Q: What does r²SCAN+rVV10 give for the etch step *RuBr + *Br → RuBr2(g) (the Ru is an adatom, and takes Br from the terrace) on Br-covered RuAl(110) (1.0 Br/nm² on the terrace) (surface unit cell of 1.00 nm²) (remark: r2SCAN+rVV10's magnetism here may be an artefact)?
A: The interatomic Ru-Br distance in the activated complex (bond made by the reaction) is 3.37 Å, the r(Al-Br) at the TS, bond broken is 2.83 Å, the Ru-Br distance at the transition state, a bond that the reaction breaks, shorter of two is 2.56 Å, the Ru-Br distance at the transition state, a bond that the reaction breaks, longer of two is 2.63 Å and the lower bound on the imaginary frequency of the transition state is 45 1/cm.